Ni3P (100)/Li3TaO4 (001) interface / r2SCAN+rVV10 (remark: this method failed a lab check: work of separation) / interface separation energy: 1.30 J/m²
C2/m Ni3Sn4(001) on Fd-3m NdMg2(100) / r2SCAN+rVV10 / interface separation energy: 2.20 J/m² / shortest nearest-neighbor distance across the interface: 2.56 Å / ΔΦ (Ni3Sn4 relative to NdMg2): 1.31 eV
NdSb (100)/InGaO3 (10-12) interface / r2SCAN+rVV10 (remark: this method failed a lab check: work of separation) / interface separation energy: 1.33 J/m²
BeSiN2 (010)/BP (110) stack / r2SCAN+rVV10 with HSE06 band edges / valence band offset ΔEv (positive if lower in BP): -2.56 eV / conduction band offset ΔEc (positive if lower in BP): 1.99 eV